Simulation summary

compound  symmetry  case  theory  energy of formation [eV per atom]
KPO₂F₂  P4̄  -  r2SCAN meta-GGA  -2.6
SrOHF  Cm  -  r²SCAN+rVV10  -2.8
Al₃CdLa₂  Pmm2  -  r2SCAN meta-GGA  -0.5
OsScSr₂O₆  C2/m  -  r2SCAN meta-GGA  -2.8
L21 GaNbFe₂  -  spin polarization neglected  r2SCAN meta-GGA  -0.1
Y₂RbSbS₅  P2₁/m  -  r²SCAN+rVV10  -1.7
Pb2MnNbO6  P1  -  PBE+U  -2.1
Fe₄KGeO₈  P3  -  r2SCAN meta-GGA  -1.7